Computed values

- gaseous PCl, name: phosphorus monochloride: binary-encounter-Bethe (BEB) theory on G0W0 levels//ωB97X-D3(BJ) (remark: this method missed its lab check) maximum of the total ionization cross section σ_ion(E) for electron collisions 7.22 Å²
- gaseous ClO2F, name: fluorodioxochlorine: binary-encounter-Bethe (BEB) theory on G0W0 levels//ωB97X-D3(BJ) (remark: this method missed its lab check) maximum of the total ionization cross section σ_ion(E) for electron collisions 6.70 Å²
- gaseous CMe4, name: neopentane: binary-encounter-Bethe (BEB) theory on G0W0 levels//ωB97X-D3(BJ) (remark: this method missed its lab check) maximum of the total ionization cross section σ_ion(E) for electron collisions 15.0 Å²
- gaseous SeS2, name: selenium disulfide: binary-encounter-Bethe (BEB) theory on G0W0 levels//ωB97X-D3(BJ) (remark: this method missed its lab check; spin-contaminated) maximum of the total ionization cross section σ_ion(E) for electron collisions 12.1 Å²
- gaseous AsH2Ph, name: phenylarsine: binary-encounter-Bethe (BEB) theory on G0W0 levels//ωB97X-D3(BJ) (remark: this method missed its lab check) maximum of the total ionization cross section σ_ion(E) for electron collisions 18.9 Å²
- gaseous AlMeBr, name: bromo(methyl)aluminium: binary-encounter-Bethe (BEB) theory on G0W0 levels//ωB97X-D3(BJ) (remark: this method missed its lab check) maximum of the total ionization cross section σ_ion(E) for electron collisions 11.2 Å²
- gaseous B(CH2SiMe3)Cl2, name: dichloro(trimethylsilylmethyl)borane: binary-encounter-Bethe (BEB) theory on G0W0 levels//ωB97X-D3(BJ) (remark: this method missed its lab check) maximum of the total ionization cross section σ_ion(E) for electron collisions 24.4 Å²
- gaseous c-C3F6, name: hexafluorocyclopropane: binary-encounter-Bethe (BEB) theory on G0W0 levels//ωB97X-D3(BJ) (remark: this method missed its lab check) maximum of the total ionization cross section σ_ion(E) for electron collisions 11.3 Å²
- gaseous AlH3(PMe3), name: trihydrido(trimethylphosphine)aluminium: binary-encounter-Bethe (BEB) theory on Hartree-Fock orbitals with an ωB97M-V threshold (remark: this method missed its lab check) maximum of the total ionization cross section σ_ion(E) for electron collisions 16.2 Å²
- gaseous SbH2Me, name: dihydrido(methyl)antimony: binary-encounter-Bethe (BEB) theory on G0W0 levels//ωB97X-D3(BJ) (remark: this method missed its lab check) maximum of the total ionization cross section σ_ion(E) for electron collisions 9.13 Å²
- gaseous Te(SiH3), name: (silyl)tellurium: binary-encounter-Bethe (BEB) theory on Hartree-Fock orbitals with an ωB97M-V threshold (remark: this method missed its lab check) maximum of the total ionization cross section σ_ion(E) for electron collisions 9.86 Å²
- gaseous SeMe(NEt2), name: (diethylamido)(methyl)selenium: binary-encounter-Bethe (BEB) theory on G0W0 levels//ωB97X-D3(BJ) (remark: this method missed its lab check) maximum of the total ionization cross section σ_ion(E) for electron collisions 22.4 Å²